First-principles data

| Crystal | Space group | Case | Functional | Remark | Result |
|---|---|---|---|---|---|
| beta-Ga2O3 | C2/m | Re on Ga's site, charge +3, spin 1/2, on the Ga site with 6 O at a mean 2.00 Å, about Cs symmetry, nucleus: O with 1 Re at 1.89 Å and 2 Ga at 1.96 Å, 1.89 Å from the atom with the most spin | HSE | - | ¹⁷O Fermi contact term 2.52 MHz; ¹⁷O dipolar hyperfine coupling T (A∥ = a$_{iso}$ + 2T) 2.43 MHz; ¹⁷O quadrupolar coupling constant C$_{Q}$ 3.40 MHz; asymmetry parameter of the electric-field-gradient (EFG) tensor 0.30; Voronoi spin population of the atom -0.013 electrons; s contribution to the site's PAW-sphere spin magnetisation -0.001 electrons |
| anatase titanium(IV) oxide | I4$_{1}$/amd | Co$_{\mathrm{Ti}}$, charge 0, spin 1/2, about C2v symmetry, nucleus: O with 2 Ti at 1.90 to 1.98 Å and 1 Co at 1.91 Å, 1.91 Å from the atom with the most spin, mean of 2 alike | r²SCAN on HSE06 geometries | a lower, rearranged state exists; in a test radical the isotropic part was over 25% off the all-electron value | ¹⁷O Fermi contact term 3.29 MHz; ¹⁷O dipolar hyperfine coupling T (A∥ = a$_{iso}$ + 2T) 3.61 MHz |
| sapphire (aluminum(III) oxide) | - | nearest-neighbor Zn$_{\mathrm{Al}}$–Zn$_{\mathrm{Al}}$ pair, charge +1, spin 3/2, about C1 symmetry, nucleus: O with 2 Al at 1.87 to 1.95 Å and 2 Zn at 1.99 to 2.05 Å, with the most spin | DD-PBE0 on HSE06 geometries | the ground state is unsure | ¹⁷O Fermi contact term -7.09 MHz; ¹⁷O dipolar hyperfine coupling T (A∥ = a$_{iso}$ + 2T) -25.7 MHz; ¹⁷O quadrupolar coupling constant C$_{Q}$ -10.2 MHz; Voronoi spin population of the atom 0.476 electrons |
| ZrSiO4 | I41/amd | La on Zr's site, charge 0, spin 1/2, about C1 symmetry, nucleus: O with 1 Si at 1.66 Å and 2 Zr at 2.21 to 2.30 Å, 2.27 Å from the atom with the most spin | DD-PBE0 on HSE06 geometries | the defect's images may have set the spin's place | ¹⁷O Fermi contact term -52.9 MHz; ¹⁷O dipolar hyperfine coupling T (A∥ = a$_{iso}$ + 2T) -56.4 MHz; Voronoi spin population of the atom 0.338 electrons |
| wurtzite zinc monoxide | - | Ir$_{\mathrm{Zn}}$, charge 0, spin 3/2, about C3v symmetry, nucleus: O with 3 Zn at 1.96 to 1.97 Å and 1 Ir at 2.15 Å, 2.15 Å from the atom with the most spin, mean of 3 alike | DD-PBE0 on HSE06 geometries | - | ¹⁷O Fermi contact term -21.8 MHz; ¹⁷O dipolar hyperfine coupling T (A∥ = a$_{iso}$ + 2T) -3.69 MHz; ¹⁷O quadrupolar coupling constant C$_{Q}$ -1.38 MHz; Voronoi spin population of the atom 0.149 electrons |
| monoclinic zirconium(IV) oxide | P2$_{1}$/c | Ir$_{\mathrm{Zr}}$, charge 0, spin 1/2, about C1 symmetry, nucleus: O with 3 Zr at 2.08 to 2.15 Å, 2.77 Å from the atom with the most spin | DD-PBE0 on HSE06 geometries | - | ¹⁷O Fermi contact term -16.1 MHz; ¹⁷O dipolar hyperfine coupling T (A∥ = a$_{iso}$ + 2T) -6.41 MHz; ¹⁷O quadrupolar coupling constant C$_{Q}$ 1.39 MHz; Voronoi spin population of the atom 0.042 electrons |
| o-hafnium(IV) oxide | Pca2$_{1}$ | nearest-neighbor V$_{\mathrm{O}}$–Si$_{\mathrm{Hf}}$ pair, charge +1, spin 1/2, on the O site with 4 Hf at a mean 2.18 Å, about C1 symmetry, nucleus: O with 3 Hf at 2.04 to 2.14 Å, 5.08 Å from the atom with the most spin | DD-PBE0 on HSE06 geometries | the electron may be partly the host's own | ¹⁷O Fermi contact term -9.53 MHz; ¹⁷O dipolar hyperfine coupling T (A∥ = a$_{iso}$ + 2T) -1.74 MHz; ¹⁷O quadrupolar coupling constant C$_{Q}$ 2.00 MHz; Voronoi spin population of the atom 0.012 electrons |
| hafnium zirconate (HfZrO$_{4}$) | Pc | nearest-neighbor Ta$_{\mathrm{Hf}}$–N$_{\mathrm{O}}$ pair, polar orthorhombic phase, Hf and Zr in alternate (001) planes, charge +1, spin 1/2, on the O site with 2 Hf and 1 Zr at a mean 2.11 Å, about C1 symmetry, nucleus: O with 1 Ta at 2.15 Å, 2 Zr at 2.17 to 2.31 Å, 1 Hf at 2.18 Å and 1 O at 2.46 Å, 2.63 Å from the atom with the most spin | PBEsol on HSE06 geometries | this charge is never the stable one | ¹⁷O Fermi contact term -14.8 MHz; ¹⁷O dipolar hyperfine coupling T (A∥ = a$_{iso}$ + 2T) -8.31 MHz; ¹⁷O quadrupolar coupling constant C$_{Q}$ -2.48 MHz; Voronoi spin population of the atom 0.052 electrons |
| periclase (magnesium monoxide) | - | Rh$_{\mathrm{Mg}}$, charge 0, spin 1/2, about D4h symmetry, nucleus: O with 5 Mg at 2.09 to 2.13 Å and 1 Rh at 2.12 Å, 2.12 Å from the atom with the most spin, mean of 4 alike | HSE | - | ¹⁷O Fermi contact term -10.2 MHz; ¹⁷O dipolar hyperfine coupling T (A∥ = a$_{iso}$ + 2T) -1.82 MHz; ¹⁷O quadrupolar coupling constant C$_{Q}$ -3.64 MHz; asymmetry parameter of the electric-field-gradient (EFG) tensor 0.01; Voronoi spin population of the atom 0.005 electrons; s contribution to the site's PAW-sphere spin magnetisation 0.001 electrons |
| cubic Y2O3 | Ia-3 | N on O's site next to N on O's site, charge +3, spin 1/2, about C1 symmetry, nucleus: O with 4 Y at 2.15 to 2.39 Å, 4.01 Å from the atom with the most spin | PBEsol on HSE06 geometries | - | ¹⁷O Fermi contact term -0.42 MHz; ¹⁷O dipolar hyperfine coupling T (A∥ = a$_{iso}$ + 2T) -1.92 MHz; ¹⁷O quadrupolar coupling constant C$_{Q}$ -1.33 MHz; Voronoi spin population of the atom 0.015 electrons |
| α-quartz silicon(IV) oxide | P3$_{2}$21 | Tc$_{\mathrm{Si}}$, charge -1, spin 2, about C2 symmetry, nucleus: O with 1 Si at 1.58 Å and 1 Tc at 1.96 Å, 1.96 Å from the atom with the most spin, mean of 2 alike | DD-PBE0 on HSE06 geometries | - | ¹⁷O Fermi contact term -7.30 MHz; ¹⁷O dipolar hyperfine coupling T (A∥ = a$_{iso}$ + 2T) -2.13 MHz; ¹⁷O quadrupolar coupling constant C$_{Q}$ -3.73 MHz; Voronoi spin population of the atom 0.146 electrons |
| α-quartz GeO2 | P3121 | F on O's site next to Hf on Ge's site, charge 0, spin 1/2, about C1 symmetry, nucleus: O with 2 Ge at 1.74 to 1.75 Å, 3.37 Å from the atom with the most spin | PBEsol on HSE06 geometries | this charge is never the stable one | ¹⁷O Fermi contact term -13.4 MHz; ¹⁷O dipolar hyperfine coupling T (A∥ = a$_{iso}$ + 2T) -0.90 MHz; ¹⁷O quadrupolar coupling constant C$_{Q}$ -6.98 MHz; Voronoi spin population of the atom 0.017 electrons |
| HfSiO4 | I41/amd | Y on Hf's site next to a vacancy of O, charge 0, spin 1/2, about Cs symmetry, nucleus: O with 1 Si at 1.63 Å and 2 Hf at 2.11 to 2.31 Å, 3.29 Å from the atom with the most spin, mean of 2 alike | HSE | this charge is never the stable one | ¹⁷O Fermi contact term -3.92 MHz; ¹⁷O dipolar hyperfine coupling T (A∥ = a$_{iso}$ + 2T) -1.66 MHz; Voronoi spin population of the atom 0.019 electrons; s contribution to the site's PAW-sphere spin magnetisation 0.001 electrons; local p-channel spin population (PAW-sphere projection) 0.007 electrons |